Formula; System; Functional; Remark; Result
hydrogenated a-SiCN containing 21 atom % H (Si46N32C26H28 supercell); one CH4 molecule, at one cell's bottleneck, in a ring of 7 Si, 5 C and 2 N atoms, centred 1.33 Å from the nearest atom of the undisturbed glass, closest contact H to H 1.50 Å; transition-state theory on r2SCAN+rVV10; "not checked against measurements; the glass is a bond-switching model; bonds of the glass change; for the intact gas, which may also react with the glass; uncertain by an order of magnitude or more; a real film may be far more permeable"; "base-10 logarithm of the gas permeability of that cell in mol/(m·s·Pa) at 25 °C in the dilute limit -102.7; base-10 logarithm of the gas permeability of that cell in mol/(m·s·Pa) at 200 °C in the dilute limit -70.5; base-10 logarithm of the gas permeability of that cell in mol/(m·s·Pa) at 400 °C in the dilute limit -54.2"
hydrogenated amorphous silicon carbide (a-SiC:H, 42 at.% H, Si40C44H60 cell); one He atom, at one cell's bottleneck, in a ring of 12 Si and 12 C atoms, centred 1.6 Å from the nearest atom of the undisturbed glass, closest contact He to H 1.82 Å; transition-state theory on r2SCAN+rVV10; "not checked against measurements; the glass is a bond-switching model; uncertain by an order of magnitude or more; a real film may be far more permeable"; "base-10 logarithm of the gas permeability of that cell in mol/(m·s·Pa) at 25 °C in the dilute limit -24.5; base-10 logarithm of the gas permeability of that cell in mol/(m·s·Pa) at 200 °C in the dilute limit -20.4; base-10 logarithm of the gas permeability of that cell in mol/(m·s·Pa) at 400 °C in the dilute limit -18.3"
amorphous-phase Ta2O5; one H2 molecule, at one cell's bottleneck, in a ring of 5 Ta and 5 O atoms, centred 1.48 Å from the nearest atom of the undisturbed glass, closest contact H to O 2.12 Å; transition-state theory on r2SCAN+rVV10; "not checked against measurements; a learned potential made the glass; uncertain by an order of magnitude or more; a real film may be far more permeable"; "base-10 logarithm of the gas permeability of that cell in mol/(m·s·Pa) at 25 °C in the dilute limit -32.3; base-10 logarithm of the gas permeability of that cell in mol/(m·s·Pa) at 200 °C in the dilute limit -25.2; base-10 logarithm of the gas permeability of that cell in mol/(m·s·Pa) at 400 °C in the dilute limit -21.6"
a-SiOCN (11 at.% H, Si40O40N18C10H14 supercell); one HCl molecule; transition-state theory on PBE0-D3(BJ) on r2SCAN+rVV10 geometries; "not checked against measurements; the glass is a bond-switching model; may hold only below about 10^3 Pa; for the intact gas, which may also react with the glass; uncertain by an order of magnitude or more; a real film may be far more permeable"; dilute-gas permeability at 25 °C (log10 of the value in mol/(m s Pa), median of 5 cells) -32.7
amorphous-phase Si4O5N2; one triplet O2 molecule; transition-state theory on rev-vdW-DF2 on r2SCAN+rVV10 geometries; "not checked against measurements; a learned potential made the glass; the search can miss sites where the gas takes an electron or reacts; uncertain by an order of magnitude or more; a real film may be far more permeable"; "dilute-gas permeability at 25 °C (log10 of the value in mol/(m s Pa), median of 5 cells) -38.4; dilute-gas permeability at 200 °C (log10 of the value in mol/(m s Pa), median of 5 cells) -29.8; dilute-gas permeability at 400 °C (log10 of the value in mol/(m s Pa), median of 5 cells) -25.4; dilute-gas permeability at 900 °C (log10 of the value in mol/(m s Pa), median of 5 cells) -20.9"
a-SiO_x with x = 1.75 (simulation cell: Si40O70); one Ar atom; transition-state theory on rev-vdW-DF2 on r2SCAN+rVV10 geometries; "not checked against measurements; the glass is a bond-switching model; may hold only below about 10^5 Pa; uncertain by an order of magnitude or more; a real film may be far more permeable"; dilute-gas permeability at 25 °C (log10 of the value in mol/(m s Pa), median of 5 cells) -34.5
hydrogenated amorphous carbon (a-C:H) with 36% H (modelled as C96H54); one CO2 molecule; transition-state theory on PBE0-D3(BJ) on r2SCAN+rVV10 geometries; "not checked against measurements; the glass is a bond-switching model; may hold only below about 10^4 Pa; for the intact gas, which may also react with the glass; uncertain by an order of magnitude or more; a real film may be far more permeable"; dilute-gas permeability at 25 °C (log10 of the value in mol/(m s Pa), median of 5 cells) -49.1
carbon-doped oxide (SiCOH) with one CH3 for every three Si (amorphous Si30C10O55H30 model); one He atom; transition-state theory on r2SCAN on r2SCAN+rVV10 geometries; "not checked against measurements; the glass is a bond-switching model; uncertain by an order of magnitude or more; a real film may be far more permeable; in some cells the top is approximate, as no saddle converged, or what the saddle joins is unconfirmed"; "dilute-gas permeability at 25 °C (log10 of the value in mol/(m s Pa), median of 5 cells) -15.6; dilute-gas permeability at 200 °C (log10 of the value in mol/(m s Pa), median of 5 cells) -14.5; dilute-gas permeability at 400 °C (log10 of the value in mol/(m s Pa), median of 5 cells) -13.9"